{"compound": "anatase TiO₂ supercell of 8 formula units with 1 Ti replaced by La and 1 H added interstitially", "system": "most favorable arrangement found, P1 symmetry, no external stress", "method": "r2SCAN+rVV10", "remark": "not checked against measurements", "normalized projection of the VBM onto O atoms": 0.96, "fractional contribution of titanium to the conduction band edge": 0.96}
{"compound": "rutile-type TiO₂ with 1 Ge substituted for Ti per 8 formula units", "system": "pseudomorphic (110) film on SnO₂, P1 symmetry", "method": "r2SCAN+rVV10", "remark": "not checked against measurements; for one orientation of the dopants", "normalized projection of the VBM onto O atoms": 0.99, "fractional contribution of titanium to the conduction band edge": 0.86, "fractional contribution of oxygen to the conduction band edge": 0.08, "fractional contribution of germanium to the conduction band edge": 0.05}
{"compound": "rutile TiO₂ with 1 Ti replaced by La and 1 by Ta in a supercell of 16 formula units", "system": "most favorable arrangement found, P1 symmetry, no external stress", "method": "r2SCAN+rVV10", "remark": "not checked against measurements; the rutile cell is partly reconstructed; the rutile cell can't hold a distortion that may lower it", "normalized projection of the VBM onto O atoms": 0.98, "fractional contribution of titanium to the conduction band edge": 0.92, "fractional contribution of oxygen to the conduction band edge": 0.05}
{"compound": "rutile TiO2", "system": "(110) film strained 50% of the way to the lattice of MoO2, space group Imma", "method": "r2SCAN+rVV10", "remark": "not checked against measurements", "normalized projection of the VBM onto O atoms": 0.94, "normalized projection of the VBM onto Ti atoms": 0.06, "fractional contribution of titanium to the conduction band edge": 0.95, "fractional contribution of oxygen to the conduction band edge": 0.05}